Calculated properties

When Cu2 O5 Sr3 (space group Immm) (element: Cu) is calculated with PBEsol+U+V (U and V by linear response), the maximum local magnetic moment (PBEsol+U+V) is 0.59 μB.

When As2 Ni1 O4 (space group P4<sub>2</sub>/mbc) (element: Ni) is calculated with PBEsol+U+V (U and V by linear response), the maximum local magnetic moment (PBEsol+U+V) is 1.70 μB.

When Sr2CoSi2O7 (space group P-421m) (element: Co) is calculated with PBEsol+U+V (U and V by linear response), the maximum local magnetic moment (PBEsol+U+V) is 2.51 μB.

When V7(PO4)6 (space group P-1) (element: V) is calculated with PBEsol+U+V (U and V by linear response), the maximum local magnetic moment (PBEsol+U+V) is 2.28 μB.

We ran PBEsol+U+V (U and V by linear response) on Ir1 Na1 O6 Sr2 (space group P2<sub>1</sub>/c) (element: Ir) and found that its maximum local magnetic moment (PBEsol+U+V) is 0.71 μB.

When Cu1 O6 V2 (space group P-1) (element: Cu) is calculated with PBEsol+U+V (U and V by linear response), the maximum local magnetic moment (PBEsol+U+V) is 0.74 μB.

When V4O7 (space group P-1) (element: V) is calculated with PBEsol+U+V (U and V by linear response), the maximum local magnetic moment (PBEsol+U+V) is 1.49 μB.

When Ba6 O18 Pt1 Ti5 (space group P3m1) (element: Pt) is calculated with PBEsol+U+V (U and V by linear response), the maximum local magnetic moment (PBEsol+U+V) is 0.00 μB.